First-principles data

Within PBE, the (110) face of Heusler MgNi$_{2}$Sn (8.7 Å slab) is found to have a workfunction of 4.10 eV. A (110) surface slab of TiTaSi$_{4}$ (approximately 8 Å thick, indexed in the ordered unit cell, with Ge on the outermost Si sites) was studied in PBE, where its workfunction equals 4.28 eV. The (010) face of monoclinic TaNbAs$_{4}$ (Cm) (6.7 Å slab) was studied in HSE06 (remark: doubtful), where its workfunction equals 4.75 eV. The (0001) surface of Ni3Sn (P63/mmc) (10.6 Å film) was studied in PBEsol, where its workfunction equals 4.81 eV. Within LDA, the (010) face of orthorhombic Ta$_{2}$NbC$_{3}$ (Immm) (8.9 Å slab) is found to have a workfunction of 3.88 eV. The (001) surface of B20 MnSi (P213) (8.9 Å film) was studied in LDA, where its workfunction equals 4.60 eV. The (110) face of L10 CoPt (5.6 Å slab) was studied in PBE, where its workfunction equals 4.97 eV. The (110) face of tetragonal FeNiZnSn (P4mm) (4.3 Å slab) was studied in PBE, where its workfunction equals 4.37 eV. The (110) surface of RuCo3Ni2 (Pmmm) (6.1 Å film) was studied in PBEsol, where its workfunction equals 5.19 eV. A freestanding sheet of monoclinic HfSnSe$_{4}$ (P2/m) (2-layer-thick film) was studied in r2SCAN+rVV10, where its workfunction equals 6.17 eV. Within PBEsol, the (001) face of tetragonal TaSi$_{2}$ (I4/mmm) (12.3 Å slab) is found to have a workfunction of 4.19 eV. In experiments on TaSi2 (P6222), the work function is 4.71 eV (298 K). The (110) face of tetragonal GaSb (P4/mmm) (11.6 Å slab) was studied in PBEsol+D3(BJ), where its workfunction equals 4.39 eV. As measured, GaSb (F-43m) has a work function of 4.76 eV (single crystal, (110) face, p-type). Within PBE, the (001) face of orthorhombic Fe$_{2}$Ni$_{3}$ (Immm) (6.3 Å slab) is found to have a workfunction of 4.48 eV. Within PBEsol, a freestanding sheet of LaCI is found to have a workfunction of 4.70 eV. Within PBE, a neutral vacancy on the Te sublattice in a sheet of TaHfS2Te2 (36-atom simulation cell) is found to have a workfunction of 4.64 eV. A freestanding sheet of monoclinic MoReS$_{3}$Se (Pm) (2-layer-thick film) was studied in PBE+D3(BJ) (remark: doubtful), where its workfunction equals 4.47 eV. The (100) face of tetragonal Si$_{3}$C$_{2}$Ge (I$\bar{4}$m2) (9.8 Å slab) was studied in PBE+D3(BJ), where its workfunction equals 4.42 eV. The (100) surface of TaNbN (P4/nmm) (6.2 Å film) was studied in PBE, where its workfunction equals 3.60 eV. The (10$\bar{1}$0) face of δ′-NbN (10.2 Å slab) was studied in PBE, where its workfunction equals 3.10 eV. As measured, NbN (phase not stated) has a work function of 3.92 eV. The (10$\bar{1}$0) face of trigonal AuCuGe$_{2}$ (P$\bar{3}$m1) (10.3 Å slab) was studied in PBE, where its workfunction equals 4.52 eV. The (110) face of orthorhombic FeNi$_{3}$B$_{2}$ (Fmm2) (3.6 Å slab) was studied in PBEsol (remark: not the ground state), where its workfunction equals 4.66 eV. Within r2SCAN, the (11-20) surface of Ru2N (R-3m) (5.5 Å film) is found to have a workfunction of 5.63 eV. The (001) face of orthorhombic LaCoAl$_{4}$ (Pmma) (13.8 Å slab) was studied in PBEsol, where its workfunction equals 3.20 eV. Within r2SCAN, a (100) surface slab of TaW (thickness ≈ 11 Å, Nb substituted for the outermost W) is found to have a workfunction of 3.91 eV. A (100) film of Pt2GeSi (about 8 Å thick ({110} on the underlying tetragonal axes)) was studied in PBE, where its workfunction equals 4.92 eV. Within PBE, a sheet of Hf2ZrSe3Te3 (Cm) (1 layer) is found to have a workfunction of 4.92 eV. Within PBEsol, the (101) face of tetragonal RhPb$_{2}$ (I4/mcm) (4.5 Å slab) is found to have a workfunction of 4.13 eV. The (001) surface of Mo2C (Pbcn) (7.8 Å film) was studied in PBE, where its workfunction equals 3.23 eV. Measurements on Mo2C (phase not stated) find a work function of 4.74 eV. A freestanding sheet of monoclinic ZrTiSe$_{4}$ (P2/m) (2-layer-thick film) was studied in vdW-DF-cx, where its workfunction equals 5.50 eV. The (001) surface of TiB (Pnma) (6.8 Å film) was studied in r2SCAN, where its workfunction equals 3.68 eV. The (110) face of orthorhombic PtAgCu$_{2}$ (Pmm2) (6.6 Å slab) was studied in r2SCAN (remark: doubtful), where its workfunction equals 4.84 eV. The (110) face of B2 ScAg (Pm$\bar{3}$m) (9.6 Å slab) was studied in PBEsol, where its workfunction equals 3.66 eV.